1. CsCl-type CsH, neutral cesium self-interstitial, Cs-rich limit, 32-atom supercell: GGA-PBE E_f 3.53 eV
2. GeSiO4 (P21/c), (010) surface, 4.3 Å film: GGA-PBEsol surface energy per unit area 1.09 J/m²
3. MnFeP₂Te₆ (R3): rVV10 (remark: doubtful) formation energy per atom 0.03 eV/atom
4. Fe₃NiB₂ (Fmm2): PET-OMat-S (machine-learned potential) (remark: without LO-TO splitting) top zone-centre optical mode 523 1/cm
5. ordered In₀.₇₅Ga₀.₂₅As₀.₅Sb₀.₅ (Pm), neutral indium self-interstitial, periodic cell with 32 atoms: r²SCAN D(E) averaged from about 0.4 eV below to about 0.4 eV above EF 0.376 states/eV per atom
6. PtCu₂ (P3̄m1), (112̄0)-oriented surface, thickness t = 4.0 Å: MACE-MPA-0 (machine-learned potential) surface energy per unit area 1.70 J/m²
7. fcc K: GGA-PBE (remark: doubtful) lattice parameter a 6.658 Å, mean distance to the closest neighbouring atom 4.708 Å, average distance from K to its 12 nearest neighbors 4.708 Å
8. tetragonal BaFe₂As₂ (I4/mmm): GGA-PBEsol lattice parameter a 3.908 Å, unit cell dimension c 12.34 Å, density 7.028 g/cm3, mean distance to the closest neighbouring atom 2.502 Å, shortest interatomic distance 2.291 Å [experiment: a = 3.957, c = 12.969 Å (tetragonal, 175 K)]
9. orthorhombic NiGe (Pnma), (100) surface, 10.8 Å film: GGA-PBEsol (remark: doubtful: it includes the strain energy of another functional's geometry) surface energy per unit area 2.02 J/m²
10. hexagonal graphite (C), 2D sheet, 1-layer-thick film: rev-vdW-DF2 (remark: without LO-TO splitting) top zone-centre optical mode 1562 1/cm
11. HfTa₂C₃ (Immm): GGA-PBE D(E) averaged from about 0.2 eV below to about 0.2 eV above EF 0.281 states/eV per atom, arithmetic mean of the Voigt and Reuss shear moduli 213.8 GPa, Young's modulus (Voigt–Reuss–Hill average) 516.5 GPa, ν (Hill average) 0.208, speed of sound (longitudinal, polycrystalline) 6.494 km/s, transverse acoustic velocity vT in polycrystalline form 3.942 km/s
12. wurtzite InSb (P6₃mc), (101̄0)-oriented surface, thickness t = 12.0 Å: r²SCAN EA 3.87 eV [experiment: InSb (cubic, F-43m): electron affinity 4.59 eV]